{"compound": "As1 K3 Na6 P2", "space_group": "Immm", "method": "PET-OMat-S (machine-learned potential)", "formation energy from the elements [eV atom⁻¹]": -0.3}
{"compound": "hafnium zirconium titanium sulfide (HfZrTiS6)", "space_group": "P3m1", "method": "PET-OMat-S+D3(BJ) (machine-learned potential)", "formation energy from the elements [eV atom⁻¹]": -1.6}